compound & space group & case & method & strain-induced change in total energy [meV per atom] & average in-plane stress (tensile positive) [GPa] \\
\hline
TiNiGe & Pnma & +1.5% biaxial strain in the (001) plane & TM & 5.552 & 4.535 \\
Pt5Au & P4/mmm & biaxial ε_∥ = -2.4%, (001) plane & SevenNet-0 (machine-learned potential) & 8.278 & -3.708 \\